Computed values

rock-salt MgO, F interstitial, ground-state configuration along the migration path; GGA-PBEsol (remark: not checked against measurements); min eig(P_ij), elastic dipole tensor, q = +1, E_F − E_VBM = 0 (positive for expansion): 11.0 eV; middle principal elastic dipole moment at charge +1, Fermi level at VBM (sign convention: positive expands the crystal): 13.9 eV; P_max(q = +1, E_F = E_VBM), largest eigenvalue of the elastic dipole tensor (positive = expansion): 20.7 eV
4H-SiC (P63mc), interstitial Ti, in its lowest form at each charge; r2SCAN meta-GGA (remark: not checked against measurements); min eig(P_ij), elastic dipole tensor, q = +1, E_F − E_VBM = 0 (positive for expansion): 7.5 eV; middle principal elastic dipole moment at charge +1, Fermi level at VBM (sign convention: positive expands the crystal): 23.4 eV; P_max(q = +1, E_F = E_VBM), largest eigenvalue of the elastic dipole tensor (positive = expansion): 23.4 eV
c-Si, Hf interstitial, most favourable atomic arrangement for each defect charge; DD-r2SCAN (remark: the spin is unsure); min eig(P_ij), elastic dipole tensor, q = +2, E_F − E_VBM = 0 (positive for expansion): 9.5 eV; middle principal elastic dipole moment at charge +2, Fermi level at VBM (sign convention: positive expands the crystal): 9.5 eV; P_max(q = +2, E_F = E_VBM), largest eigenvalue of the elastic dipole tensor (positive = expansion): 11.3 eV
o-HfO2 (No. 29), N replacing O adjacent to Ti replacing Hf, most favourable atomic arrangement for each defect charge; DD-r2SCAN (remark: not checked against measurements); min eig(P_ij), elastic dipole tensor, q = +3, E_F − E_VBM = 0 (positive for expansion): -5.6 eV; middle principal elastic dipole moment at charge +3, Fermi level at VBM (sign convention: positive expands the crystal): -0.4 eV; P_max(q = +3, E_F = E_VBM), largest eigenvalue of the elastic dipole tensor (positive = expansion): 9.1 eV
bixbyite In2O3, Ru replacing In, most favourable atomic arrangement for each defect charge; HSE06 hybrid DFT (remark: the supercell may bias an open shell's anisotropy; not checked against measurements); min eig(P_ij), elastic dipole tensor, q = +2, E_F − E_VBM = 0 (positive for expansion): -6.3 eV; middle principal elastic dipole moment at charge +2, Fermi level at VBM (sign convention: positive expands the crystal): -6.3 eV; P_max(q = +2, E_F = E_VBM), largest eigenvalue of the elastic dipole tensor (positive = expansion): -1.5 eV
wurtzite AlN (P63mc), Ru on Al's site, in its lowest form at each charge; HSE06 hybrid DFT (remark: the spin is unsure; not checked against measurements); min eig(P_ij), elastic dipole tensor, q = -1, E_F − E_VBM = 0 (positive for expansion): -4.5 eV; middle principal elastic dipole moment at charge -1, Fermi level at VBM (sign convention: positive expands the crystal): 16.4 eV; P_max(q = -1, E_F = E_VBM), largest eigenvalue of the elastic dipole tensor (positive = expansion): 16.4 eV
alpha-quartz SiO2 (P3221), interstitial Fe, in the lowest form on its migration path; GGA-PBEsol (remark: the supercell may bias an open shell's anisotropy; not checked against measurements); min eig(P_ij), elastic dipole tensor, q = +2, E_F − E_VBM = 0 (positive for expansion): -1.9 eV; middle principal elastic dipole moment at charge +2, Fermi level at VBM (sign convention: positive expands the crystal): -0.7 eV; P_max(q = +2, E_F = E_VBM), largest eigenvalue of the elastic dipole tensor (positive = expansion): 3.4 eV
zinc-blende SiGe (F-43m), Ga on Si's site next to interstitial H, an ordered alloy, in its lowest form at each charge; r2SCAN meta-GGA (remark: the pair may not be bound; not checked against measurements); min eig(P_ij), elastic dipole tensor, q = -2, E_F − E_VBM = 0 (positive for expansion): 1.5 eV; middle principal elastic dipole moment at charge -2, Fermi level at VBM (sign convention: positive expands the crystal): 3.6 eV; P_max(q = -2, E_F = E_VBM), largest eigenvalue of the elastic dipole tensor (positive = expansion): 3.8 eV
ZrSiO4 (I41/amd), Al on Si's site, in its lowest form at each charge; r2SCAN meta-GGA (remark: not checked against measurements); min eig(P_ij), elastic dipole tensor, q = -1, E_F − E_VBM = 0 (positive for expansion): 5.5 eV; middle principal elastic dipole moment at charge -1, Fermi level at VBM (sign convention: positive expands the crystal): 5.5 eV; P_max(q = -1, E_F = E_VBM), largest eigenvalue of the elastic dipole tensor (positive = expansion): 12.8 eV
hexagonal GaN, O replacing N adjacent to a F interstitial, most favourable atomic arrangement for each defect charge; DD-r2SCAN (remark: not checked against measurements); lowest eigenvalue of the elastic dipole tensor in charge state 0 (positive for lattice expansion): 8.3 eV; second-largest principal component of the elastic dipole tensor for charge state 0 (positive if the defect expands the lattice): 8.3 eV; largest principal value of the elastic dipole tensor in charge state 0 (positive for lattice expansion): 16.1 eV
hexagonal La2O3 (No. 164), Sn interstitial, ground-state configuration along the migration path; HSE06 hybrid DFT (remark: not checked against measurements); lowest eigenvalue of the elastic dipole tensor in charge state 0 (positive for lattice expansion): 19.6 eV; second-largest principal component of the elastic dipole tensor for charge state 0 (positive if the defect expands the lattice): 30.5 eV; largest principal value of the elastic dipole tensor in charge state 0 (positive for lattice expansion): 35.8 eV
GaInO4Zn (No. 10), Sn replacing In adjacent to a Zn antisite on the Ga site, cation-ordered phase, lowest-total-energy configuration at each defect charge; DD-r2SCAN (remark: not checked against measurements); lowest eigenvalue of the elastic dipole tensor in charge state 0 (positive for lattice expansion): -0.3 eV; second-largest principal component of the elastic dipole tensor for charge state 0 (positive if the defect expands the lattice): 1.1 eV; largest principal value of the elastic dipole tensor in charge state 0 (positive for lattice expansion): 2.6 eV
MnP-type NiSi (No. 62), Fe replacing Ni; RPBE (remark: not checked against measurements); lowest principal elastic dipole moment (positive sign: defect expands the lattice): -2.5 eV; middle principal value of the elastic dipole tensor P_ij (positive = expands the crystal): -1.8 eV; largest eigenvalue of the defect force-dipole tensor (positive when the defect expands the lattice): 1.5 eV
tetragonal MoSi2, vanadium replacing Mo; RPBE (remark: not checked against measurements); lowest principal elastic dipole moment (positive sign: defect expands the lattice): -3.8 eV; middle principal value of the elastic dipole tensor P_ij (positive = expands the crystal): -3.8 eV; largest eigenvalue of the defect force-dipole tensor (positive when the defect expands the lattice): -0.5 eV
sapphire (Al2O3), C replacing O adjacent to an O monovacancy, most favourable atomic arrangement for each defect charge; r2SCAN meta-GGA (remark: not checked against measurements); min eig(P_ij), elastic dipole tensor, q = +2, E_F − E_VBM = 0 (positive for expansion): -0.1 eV; middle principal elastic dipole moment at charge +2, Fermi level at VBM (sign convention: positive expands the crystal): 6.3 eV; P_max(q = +2, E_F = E_VBM), largest eigenvalue of the elastic dipole tensor (positive = expansion): 16.3 eV
monoclinic Ga2O3, C replacing O adjacent to C replacing O, most favourable atomic arrangement for each defect charge; r2SCAN meta-GGA (remark: the supercell may bias an open shell's anisotropy; not checked against measurements); min eig(P_ij), elastic dipole tensor, q = +1, E_F − E_VBM = 0 (positive for expansion): 0.1 eV; middle principal elastic dipole moment at charge +1, Fermi level at VBM (sign convention: positive expands the crystal): 11.4 eV; P_max(q = +1, E_F = E_VBM), largest eigenvalue of the elastic dipole tensor (positive = expansion): 14.2 eV